Simulation summary

We ran TM on SnIn₄ (C2/m) (+1.5% equibiaxial strain in (001)) (remark: doubtful) and found that its strain energy E_s is 4.095 meV per atom.

When AlCuZr₂ (Pmmm) is calculated with GGA-PBEsol, the average DOS within approximately ±0.2 eV of the Fermi level is 0.782 states/eV per atom, the average v_F is 4.180 10⁵ m/s, the G_Hill is 45.89 GPa, the Young's modulus (Voigt–Reuss–Hill average) is 121.6 GPa, the Drude ħω_p (rms average over x, y and z) is 5.111 eV and the ρ_0λ averaged over transport directions is 9.568 10⁻¹⁶ Ω m².

We ran AM05 on Sr₄PBiO (I4mm) (remark: doubtful) and found that its mean clamped-ion dielectric constant is 9.330 and its isotropically averaged refractive index n(λ → ∞) is 3.055.

When Zn₆S₅Se (R3m) is calculated with PET-OMAD-S (machine-learned potential), the mean κ_lat (T = 300 K) is 17.75 W/mK, the lattice thermal conductivity κ_⊥ (normal to c) at 300 K is 18.70 W/mK, the c-axis component of the lattice thermal conductivity tensor at 300 K is 15.85 W/mK and the direction-averaged lattice contribution to the thermal conductivity at 300 K with every element isotopically pure is 18.90 W/mK.

When BiBa₂KO₅ (Immm) is calculated with r2SCAN meta-GGA, the mean clamped-ion dielectric constant is 3.924 and the isotropically averaged refractive index n(λ → ∞) is 1.981.

When SnGeSi6 (Cm) is calculated with HSE06 hybrid DFT, the density ρ is 3.397 g/cm^3, the avg. NN distance r_NN is 2.384 Å, the lattice parameter a is 13.14 Å, the cell length b is 3.961 Å, the c lattice constant is 6.863 Å and the conventional unit-cell parameter β is 99.85 deg.

We ran r2SCAN meta-GGA on HfZr3Ta4N4 (I4mm) and found that its volume is 14.4 Å³ per atom.

We ran BKS (force field) on stishovite (silica) (P4₂/mnm) (-1% uniaxial strain parallel to [100]) and found that its strain energy E_s is 1.241 meV per atom and its uniaxial tensile stress (negative in compression) is -5.207 GPa.

We ran r2SCAN meta-GGA on mercury telluride (HgTe) (P3₂21) (remark: doubtful) and found that its mean clamped-ion dielectric constant is 12.20 and its isotropically averaged refractive index n(λ → ∞) is 3.493. When HgTe (F-43m) is measured, the refractive index is 3.7. When HgTe (zincblende, F-43m) is measured, the electronic permittivity is 14.

We ran BEEF-vdW on HfCo2B2 (I4/mmm) and found that its average DOS within approximately ±0.2 eV of the Fermi level is 0.400 states/eV per atom.

When Al₃AuSc₂ (R3̄m) is calculated with GGA-PBEsol (remark: without LO-TO splitting), the top zone-centre optical mode is 452 cm⁻¹.

When Al₃P₂As (P3m1) is calculated with GGA-PBEsol, the lowest Γ-point phonon frequency excluding acoustic modes (imaginary reported as negative) is 74.25 cm⁻¹, the mean clamped-ion dielectric constant is 8.708, the mean κ_lat (T = 300 K) is 45.62 W/mK, the lattice thermal conductivity κ_⊥ (normal to c) at 300 K is 51.59 W/mK, the c-axis component of the lattice thermal conductivity tensor at 300 K is 33.70 W/mK and the direction-averaged lattice contribution to the thermal conductivity at 300 K with every element isotopically pure is 45.62 W/mK.